First-principles data

Calculations on Nb on W's site beside N on S's site in free-standing monolayer 2H-WS2 with rev-vdW-DF2 (remark: not checked against measurements) yield a formation energy when neutral (from bcc Nb, N2 gas, bcc W and α-S) of 0.78 eV.
Calculations on a Zn atom (bonded to 4 O at 1.89 to 2.05 Å) (the lower in coupling of 2 such) in amorphous oxide of Ga and Zn in the atomic ratio 1:2 (quenched structure 1, no defects) with LAK on r2SCAN geometries (remark: such values missed their lab check; a learned potential made the glass) yield a C_Q(⁶⁷Zn) of 25.7 MHz.
Calculations on Y2Rh3Ge in R-3m with PBEsol + Boltzmann transport (remark: the same calculation in r2SCAN missed its lab check) yield an electrical resistivity due to phonon scattering at 295 K, current along a of 39.5 μΩ-cm, a c-axis phonon-limited resistivity at 295 K of 15.3 μΩ-cm and an orientationally averaged phonon-limited resistivity at 295 K of 25.9 μΩ-cm.
With RPBE on rescaled r2SCAN geometries, we obtain for an isolated [110] nanowire with a diameter of 0.63 nm, made of cubic Cu in Fm-3m (7 atoms per unit cell) a g(EF), electronic density of states per atom at the Fermi level of 0.477 states/(eV atom).
Calculations on erbium-doped Hf₀.₅Zr₀.₅O₂, monoclinic P21/c polymorph, 6.25% cation-site substitution, 1.56% of O sites vacant as compensation (Hf₁₅Zr₁₅Er₂O₆₃ SQS supercell, one configuration, matched to the polar phase's (001) plane at +2% biaxial strain, own lowest-energy orientation) with r2SCAN+rVV10 (remark: not checked against measurements) yield a ⟨ε^S⟩, static relative permittivity of 18.0, a static relative permittivity perpendicular to the film, strain fixed, long and twofold axes in-plane of 20.2, a direction-averaged optical permittivity of 4.63, a lowest principal low-frequency permittivity at constant strain, electronic plus ionic of 15.6, an intermediate principal component of the static permittivity tensor (clamped) of 18.3 and a maximum principal value of the clamped static dielectric tensor (constant strain) of 20.2.
Calculations on ZrB₂, amorphous phase (non-spin-polarized DFT) with r2SCAN (remark: not checked against measurements; a learned potential made the glass) yield a ρ of 5.58 g/cm^3 and a density of states at the Fermi level of 0.25 states/(eV atom).
Calculations on HfO₂:Y,Ce (P21/c monoclinic), Y on 12.5% and Ce on 6.25% of cation sites, compensating vacancies on 3.12% of O sites (unstressed, disorder represented by a single Hf₂₆Y₄Ce₂O₆₂ quasirandom cell) with r2SCAN+rVV10 yield an average effective coordination number of Y of 6.6, a d_mean(Y), bond length of 2.272 angstrom, an average effective coordination number of Hf of 6.5, a d_mean(Hf), bond length of 2.121 angstrom, an average effective coordination number of Ce of 6.7 and a d_mean(Ce), bond length of 2.268 angstrom.
Calculations on an O atom (in CO; bonded to C) of reacted CO (inserted into a surface Si-Si bond) on Si(100)(2×1) with 0.5 ML OH and 0.5 ML H paired on each dimer, with OH confined to one side of the row (adsorption density 0.85 nm⁻²) with HSE06 ΔSCF on r2SCAN+rVV10 geometries (remark: other products may be lower; less sure, as electrons probably drifted into a level that the hole pulls down) yield a binding energy Eb of the oxygen 1s level with respect to the vacuum level of the surface without adsorbates (calibrated to one measured line) of 535.41 eV.
Calculations on the 13 O atoms (those within 4 Å of the defect) at an O vacancy (charge 0; the missing O was bonded to 2 In and 1 Ga; nearest metals In at 1.7 Å, In at 1.8 Å, Ga at 2.2 Å, Ga at 2.9 Å and In at 3.4 Å) in amorphous InGaZnO4 of low density (5.24 g/cm³) with r2SCAN (remark: not checked against measurements; a learned potential made the glass) yield an average initial-state O 1s core-level binding energy shift relative to the same atoms in the defect-free structure of -0.27 eV.
Calculations on the gas-phase reaction Co(Me-amd)2 → Co(Me-amd) + Me-amd (Me-amd: N,N'-dimethylacetamidinate) with a collision-limit estimate on ωB97M-V//PBE0-D3(BJ) with Lindemann falloff (remark: not checked against measurements; a ground state's spin is unsure) yield a log10 of the upper-bound rate coefficient in s⁻¹ (300 °C, 100 Pa N₂ buffer gas) of -16.6.
With r2SCAN + T-matrix and Boltzmann transport, we obtain for Si on Ge's site in diamond-cubic Ge in Fd-3m (neutral, 1e20 defects/cm³) (remark: this method missed its lab check) an average phonon-defect scattering rate at 0.5 THz due to force-constant changes only of 0.00020 ns⁻¹, an average phonon-defect scattering rate at 1 THz due to force-constant changes only of 0.0039 ns⁻¹, an average phonon-defect scattering rate at 1.5 THz due to force-constant changes only of 0.031 ns⁻¹, an average phonon-defect scattering rate at 2 THz due to force-constant changes only of 0.52 ns⁻¹, an average phonon-defect scattering rate at 3 THz due to force-constant changes only of 2.6 ns⁻¹ and an average phonon-defect scattering rate at 4 THz due to force-constant changes only of 1.5 ns⁻¹.
With r2SCAN, we obtain for one N atom replacing one O atom in amorphous In-Ga-Zn oxide (In:Ga:Zn atomic ratio 1:3:2) (charge +1, as N bonded to an O, with O bonded to Ga at 1.93 Å, In at 2.25 Å, and N bonded to Ga at 1.91 Å, Ga at 1.96 Å, Zn at 1.99 Å) (remark: a learned potential made the glass) an interatomic distance of the O–N bond of 1.510 angstrom, a harmonic wavenumber of the highest localised defect vibration (host immobilised) of 817 1/cm, a Bader charge of that O of -0.88 e and a Bader charge of that N of -0.91 e.
Calculations on gaseous Sb(vinyl)2⁺ (singlet, cation of: divinylantimony) with ωB97X-D3(BJ) yield a r(Sb-C) (center to ligand) of 2.058 angstrom and an angle between two Sb–C bonds of 99 deg.
With HSE06, we obtain for interstitial As diffusion in β-Ga₂O₃ (path: the lowest for long-range travel along one line, charge +3) (remark: a rival form or path lies close; not checked against measurements) a volume of migration, defined as +∂Em/∂p of -7.2 Å3, a strain derivative of the migration barrier for biaxial strain in the (001) plane (tensile positive) of 376 meV/% and a strain derivative of the migration barrier for uniaxial stress along [100] (tensile strain positive) of 115 meV/%.
With HSE06 at r2SCAN's lattice, we obtain for a B substitutional on Ga neighboring a F substitutional on N in GaN (gallium nitride) (Cs geometry, charge q = +2) a mean B–N distance (defect B to 3 N neighbours) of 1.527 angstrom and a mean F–Ga distance (defect F to 3 Ga neighbours) of 2.100 angstrom.
With transition-state theory on PBE0-D3(BJ), we obtain for the gas-phase reaction Ga(OEt) → GaH + MeCHO (remark: not checked against measurements; the saddle lies below the separated products) a log10(k∞/s⁻¹) at 200 °C of -4.6, a log10(k∞/s⁻¹) at 300 °C of -1.3 and a log10(k∞/s⁻¹) at 400 °C of 1.1.
Calculations on a single gas-phase pair of neutral Li and B atoms (lowest-energy electronic state found) with scalar-relativistic r2SCAN yield a highest occupied orbital eigenvalue εH at 0.25 Å of -8.91 eV, a highest occupied orbital eigenvalue εH at 0.3 Å of -8.20 eV, a highest occupied orbital eigenvalue εH at 0.35 Å of -7.70 eV, a highest occupied orbital eigenvalue εH at 0.4 Å of -7.31 eV, a highest occupied orbital eigenvalue εH at 0.45 Å of -7.01 eV and a highest occupied orbital eigenvalue εH at 0.5 Å of -6.77 eV.
With r2SCAN, we obtain for a Zn atom (bonded to 4 O; 3.75 Å from the defect) at an O vacancy (charge +2; the missing O was bonded to 1 In and 3 Zn; nearest metals Zn at 1.8 Å, Zn at 2.4 Å, Zn at 2.5 Å, Zn at 2.9 Å and In at 3.2 Å) in amorphous indium gallium zinc oxide with an atomic ratio of In:Ga:Zn = 5:1:6 (remark: not checked against measurements; a learned potential made the glass; without the cell's charged background, about 0.2 eV higher per unit of positive charge; with the core hole its sign may differ) an initial-state Zn 1s core-level binding energy shift relative to the Zn average in the defect-free film of 0.33 eV and a Zn 1s binding energy shift in the initial-state approximation, relative to the same atom without the defect of 0.26 eV.
With RPBE on rescaled r2SCAN geometries, we obtain for a substrate-free layer, 0.43 nm thick, parallel to the (110) plane of cubic Mo₃Si (molybdenum silicide) in Pm-3n (5 atomic layers, Si-terminated on both sides, T = 300 K, transport along [001]) (remark: not checked against measurements) a width-normalized ballistic conductance of 3.10 G₀/nm, a ballistic conductance per unit area of 0.551 ×10¹⁵ S/m², a conductance per unit cross section relative to bulk in the ballistic limit of 0.686 and a conductivity normalised by its bulk value at the same constant τ of 0.596.
With RPBE, we obtain for diffusion of the Ni vacancy along the (110) twin boundary in MnP-type NiSi (remark: not checked against measurements) a migration barrier Em, [001] direction of 1.67 eV, a migration barrier Em, [1-10] direction of 1.67 eV, an excess migration barrier over bulk for the easiest direction of -0.15 eV and a migration barrier in the easiest direction minus the bulk's, plus the segregation energy of -0.55 eV.
Calculations on the gas-phase dissociative electron attachment e⁻ + InMe(nBu) → In(nBu)⁻ + CH3 with CCSD(T)//ωB97X-D3(BJ) (remark: not checked against measurements) yield a 0 K thermochemical threshold energy of 0.85 eV.
With r2SCAN+rVV10, we obtain for sphalerite-structure GaN:(Mg,Zr) with 16.7 at.% Mg and 16.7 at.% Zr relative to all cations (unstressed, disorder represented by a single Ga₃₂Mg₈Zr₈N₄₈ quasirandom cell) a mean Bader charge on Ga atoms of 1.62 e, a mean Bader charge on Zr atoms of 2.27 e, a mean Bader charge on Mg atoms of 1.69 e and a mean Bader charge on N atoms of -1.74 e.
With RPBE, we obtain for isolated Ir(ads) on biaxially strained Ru(0001) (ε = −3%, compressive) (remark: the same calculation in r2SCAN+rVV10 missed its lab check on metal adatoms) an Ead, free-atom reference (negative for exothermic adsorption) of -5.183 eV.
With B3LYP-D4/C-PCM, we obtain for the intermediate in the aqueous cleavage of the Ge-H bond of Ge(SiH3)F2-H (a cluster model of SiGe) by HF (3 further explicit waters, etchant at 1 mol/L, associative path; at this point: adduct) a Ge(central)–H(leaving) bond length of 1.530 angstrom.
Calculations on the elementary step *SiOC(CF₃)(CHC(CF₃)(O)) → *hfac + *Si over Rh(111) (hfac: hexafluoroacetylacetonate) with RPBE//rev-vdW-DF2 yield an activation energy from the adsorbed reactant of 0.78 eV.
Calculations on the Σ11 (113) symmetric tilt grain boundary about the [1-10] axis in fluorite CoSi₂, with Ru substituting for Co (solute coverage 1.07 atoms/nm²) with r2SCAN yield a smallest distance between an ruthenium atom and any silicon atom of 2.44 angstrom, a smallest distance between an ruthenium atom and any cobalt atom of 2.78 angstrom and an extra boundary-normal displacement of the grains compared with the clean boundary (positive = expansion) of 0.04 angstrom.
With r2SCAN, we obtain for KHg2-type Al₂Sr (r2SCAN-optimized geometry with lattice parameters a < c < b) a ballistic conductance per unit area across the (111) plane of 0.158 ×10¹⁵ S/m².
Calculations on the gas-phase ion-pair formation e⁻ + SiCpH → SiH⁺ + Cp⁻ + e⁻ with r2SCAN-D4//ωB97X-D3(BJ) (remark: not checked against measurements) yield a 0 K thermochemical threshold energy of 9.53 eV.
Calculations on a single gas-phase pair of neutral H and Fe atoms (for the lowest state found, signed by the polarity of the iron end) with scalar-relativistic r2SCAN yield an electric dipole moment at an internuclear distance of 1.2 Å of 1.88 D and an electric dipole moment at an internuclear distance of 1.3 Å of 2.06 D.
Calculations on Lu- and Ta-codoped o-Hf₀.₅Zr₀.₅O₂ (Pca2₁), Lu at 12.5% and Ta at 12.5% of the cation sublattice (σ = 0, one Hf₁₂Zr₁₂Lu₄Ta₄O₆₄ SQS supercell, coherent polarization reversal with polar/spacer layer exchange) with r2SCAN+rVV10 (remark: not checked against measurements; another path to the same state is lower) yield an activation barrier for ferroelectric switching of 76.2 meV per formula unit.
With LC-ωPBE-D3(BJ)/SMD//B3LYP-D4, we obtain for Si-Si bond cleavage in Si(SiH₃)(OH)₂-SiH₃ (a cluster model of silicon) by H₂F₃⁻ in aqueous solution (with 3 extra explicit water molecules and 1 M etchant, via an associative route other than the lowest route identified) (remark: this method missed its lab check) a maximum Gibbs energy rise from the reactants or any minimum to a later transition state at 25 °C of 81.0 kJ mol⁻¹.
With ωB97M-V/C-PCM//B3LYP-D4, we obtain for the H₃PO₄-promoted aqueous-phase hydrolysis of the Si-Ge linkage in the Si(GeH₃)(OH)₂-GeH₃ cluster representing SiGe (3 additional explicit H₂O, etchant at 1 mol L⁻¹, associative reaction path) (remark: this method missed its lab check; ωB97M-V's barriers for Ge and SiGe are far above those from measured etch rates) a maximum Gibbs energy rise from the reactants or any minimum to a later transition state at 25 °C of 81.9 kJ mol⁻¹ and a log10 of the per-bond transition state theory rate in s⁻¹ at 25 °C in 1 M etchant of -1.6.